Calculated properties

Calculations on near-interface oxygen vacancy in a-ZrO₂/a-Al₂O₃ (1.8 Å into the amorphous ZrO2 from interface 1, total charge 0, reaction: the O vacancy + H2 → 2 H on its cations) with r2SCAN+rVV10 (remark: one path at one site in one model; not checked against measurements) yield an energy change from the isolated neutral site and gaseous H₂ to the final state of -0.99 eV.